DFT results

compound	space group	case	method	remark	electron effective mass [m0]
BInN2	R3m, no. 160	-	PBE	-	0.18
BiSnSbS4	-	sheet	r2SCAN	-	0.18
GeO16Si6Sn	C2, no. 5	-2% biaxial strain in the (010) plane	PBE+D3(BJ)	-	0.73
HfO7Y2Zr	Cm, no. 8	on the lattice of Y2HfGeO7	PBE	-	0.51
LaLu2O6Y	Pm, no. 6	-2% uniaxial strain along [100]	revTPSS	doubtful	0.56
AgLi3Se2	R-3m, no. 166	-	r2SCAN	-	0.48
SnSi4C5	R3m	-1.5% uniaxial strain along [11-20]	LDA	-	0.36
HILi2O	Pnma, no. 62	-	r2SCAN	-	0.42
Rb3CuO2	P21/c	+6.75% shear strain between [100] and [010]	PBEsol	-	0.71
Ba3O9Ti2Zr	P4mm, no. 99	-	vdW-DF2	-	0.69
AgORb	P4/nmm, no. 129	-	LDA	-	0.51
GeSb2STe3	-	sheet	GLLB-SC	-	0.13
antimony(III) iodide	P63, no. 173	-2.4% uniaxial strain along [11-20]	LDA	doubtful	0.46
AlN4Sc3	P-43m, no. 215	-	GLLB-SC	-	0.44
antifluorite dilithium telluride	Fm-3m, no. 225	-	LDA	-	0.36
CdCu2O4Sn	C2/m, no. 12	-	LDA+U	doubtful: the gap is so narrow that the bands may be inverted	0.38